Computed values

According to r²SCAN, cubic Al1 Ba2 Bi1 O6 (Fm3̄m) has an electric field gradient (EFG) V_zz at barium nuclei of 0.00 ×10²¹ V/m², an electric field gradient (EFG) V_zz at bismuth nuclei of 0.00 ×10²¹ V/m², an electric field gradient (EFG) V_zz at aluminum nuclei of 0.00 ×10²¹ V/m², an electric field gradient (EFG) V_zz at oxygen nuclei of 11.9 ×10²¹ V/m², a (V_xx − V_yy)/V_zz at the O site of 0.00 and an O NQCC (absolute value) of 7.39 MHz. At the r²SCAN level, cubic Al1 Pd1 Pt1 Sc1 (F4̄3m) shows a density of states at the Fermi level of 0.44 per eV per atom.